AlN(10$\bar{1}$0) passivated with one NH$_2$ group on every outermost Al and one H atom on every outermost N, gain peak (mostly the antisymmetric deformation of CH3 bonded to Si) in the infrared difference spectrum (after less before, reacting groups only, field normal to the surface, 20 cm-1 line width) of the step N-H* + SiMe3(NMe2) → N-SiMe3* + HNMe2, in-plane cell area of 0.9 nm²
functional: r2SCAN+rVV10
remark: the product may have lower forms
harmonic wavenumber: 1457 cm-1